DFT results

We ran GGA-PBEsol on bcc In and found that its near-Fermi-level density of states (DOS, window half-width ≈ 0.2 eV) is 0.465 states/eV per atom, its mean Fermi speed is 14.96 10⁵ m/s, its C11 is 42.98 GPa, its C12 is 45.33 GPa and its C44 is 11.51 GPa. We ran PET-MAD-S 1.6 (machine-learned potential) on In7P6As [R3m] and found that its mean atomic volume is 26.1 Å^3/atom. When ordered In0.5Ga0.5Te0.5Se0.5 [No. 10] (-0.8% uniaxial deformation along [001]) is calculated with PET-MAD-S 1.6 (machine-learned potential), the energy difference ΔE with respect to the unstrained lattice is 0.256 meV atom⁻¹ and the uniaxial stress σ (positive in tension) is -0.400 GPa. When Ni6ZnAlC2 (nickel zinc aluminum carbide) [No. 123] is calculated with PW91, the calculated energy band gap is 0.00 eV. When Ti3V2N5 (titanium vanadium nitride) [No. 166] (+2% uniaxial deformation along [0001]) is calculated with r²SCAN, the mean atomic volume is 9.3 Å^3/atom. When Zn3SeTe2 [P3m1] is calculated with PBE+D3(BJ), the heat of formation is -0.47 eV/atom. When HfVO4 (hafnium vanadium oxide) [No. 4] (+3% (010) biaxial strain, out-of-plane dimension fixed) is calculated with GGA-PBE, the mean NN distance is 1.911 Å, the min. V–1NN distance is 1.774 Å and the maximum distance from V to its first-shell neighbors is 2.279 Å. When the Ag-Cu-Al compound Ag2CuAl [No. 25] is calculated with GGA-PBEsol, the calculated energy band gap is 0.00 eV. We ran r²SCAN+rVV10 on GeTi3O8 [No. 65] and found that its calculated energy band gap is 1.85 eV. We ran GGA-PBE on MoCo2Ni [Pmm2] and found that its mean atomic volume is 11.9 Å^3/atom. When PbSiC2 [No. 122] is calculated with GW (G₀W₀@PBE), the calculated energy band gap is 1.65 eV. When Bi2TiAlO6 [Fm-3m] is calculated with GGA-PBE (remark: doubtful), the near-Fermi-level density of states (DOS, window half-width ≈ 0.2 eV) is 0.323 states/eV per atom. When CrAu4 [I4/m] (no spin) is calculated with WC (remark: doubtful: it includes the strain energy of another functional's geometry), the E − E(FM start) is 1223 meV per Cr atom. We ran HSE06@PBE on YAl4BN6 [No. 156] (at 12 GPa) and found that its calculated minimum vertical band gap is 4.105 eV. When ordered Mg0.375Zn0.625O [No. 6] (ordering with Pm symmetry, 54% of pairs unlike) is calculated with rigid-ion Morse (force field), the mean atomic volume is 11.8 Å^3/atom. When NbAsP [No. 8] is calculated with SevenNet-0 (machine-learned potential), the Hill-averaged shear modulus G_H is 36.00 GPa and the isotropic Young's modulus in the Voigt–Reuss–Hill (VRH) scheme is 98.14 GPa.